Simulation summary

crystal  symmetry  method  result
CsAgMoBr6  C2  r2SCAN+U+rVV10 shifted to the HSE06 gap  refractive index for 589 nm light polarised parallel to the a-axis 1.63; refractive index n in the crystallographic c direction at λ = 589 nm 1.93; refractive index at 589 nm for light polarized along b 2.28
Fe2Ti2O7  C2/m, monoclinic  r2SCAN+U  volume per atom 12.3 A^3/atom
PbNpOsO6  P-31c, trigonal  r2SCAN+U  ΔE_f -1.98 eV/atom
Rb2UCl5F  Cm  r2SCAN+U  energy above hull (E_hull) 26 meV atom⁻¹; crystallographic density D_x 3.54 g/cm^3
La3AsTe2  C2/m, monoclinic  r2SCAN+rVV10  DOS(E_F) (with SOC) 0.48 per eV per atom
Sc4FeRh  C2/c  DFT-r2SCAN  crystallographic density D_x 4.70 g/cm^3
NaTlUF6  P-31c  DFT-HSE06  theoretical minimum direct band gap 3.54 eV
OsBr6Cl  C2/c, monoclinic  r2SCAN+rVV10  absolute value of the spin moment μ_S at the Os site (SOC included) 1.39 Bohr magnetons
SrAg4Br8  R-3m  DFT-HSE06  theoretical bandgap 0.00 eV
Sc2Ir2Ga3  C2/m, monoclinic  DFT-r2SCAN  shear modulus G 56.0 GPa; E 147 GPa; Poisson ratio 0.32; crystallographic density D_x 9.56 g/cm^3; inverse volume compressibility 129 GPa; universal anisotropy index A^U 0.80
Zr2Ti3Ir  P63/mmc, hexagonal  DFT-r2SCAN  volume per atom 18.3 A^3/atom
LiPuOTe  P4/nmm  DFT-r2SCAN  effective density of states in the valence band at 300 K 2.3e+20 per cm³; energy offset ΔE to the next same-spin valence band 0.00 eV; absolute energy difference between the majority- and minority-spin VBMs 1.23 eV